First-principles data

| Compound | Case | Method | Remark | Result |
|---|---|---|---|---|
| amorphous HfO2 with 6.7 OH per nm² | inhibitor layer of methoxytrimethylsilane (bound by SiMe3(OMe) + H* → SiC3H9* + CH4O), 1.19 nm² cell | rev-vdW-DF2//r2SCAN+rVV10 | r2SCAN+rVV10 missed its lab check on layers' densities and losses; one patch of a glass that a learned potential made | saturation coverage, until sites run out or further molecules gain over 0.5 eV less than the first 2.5 molecules per nm² |
| a-SiO$_{2}$ with a surface OH coverage of 4.1 per nm² | inhibitor layer of acetylacetone (enol) (bound by Hacac → C5H7O2* + H*, opening a bond of the surface), 1.45 nm² cell | rev-vdW-DF2//r2SCAN+rVV10 | r2SCAN+rVV10 missed its lab check on layers' densities and losses; one more molecule would fit; one patch of a glass that a learned potential made; the slab has a lower form; this layer may not form | saturation coverage, until sites run out or further molecules gain over 0.7 eV less than the first 1.4 molecules per nm² |
| clean (100) surface of TiN | inhibitor layer of 1-octanethiol (bound by OctSH → C8H17S* + ½ H2), 1.78 nm² cell | r2SCAN+rVV10 | this method missed its lab check on layers' densities and losses; the layer may not be full | saturation coverage, until sites run out or further molecules gain over 1.0 eV less than the first 5.6 molecules per nm² |
| clean Mo(110) | inhibitor layer of methoxytrimethylsilane (bound by SiMe3(OMe) → SiC4H11O* + ½ H2), 1.54 nm² cell | rev-vdW-DF2//r2SCAN+rVV10 | r2SCAN+rVV10 missed its lab check on layers' densities and losses | saturation coverage, until sites run out or further molecules gain over 0.9 eV less than the first 2.6 molecules per nm² |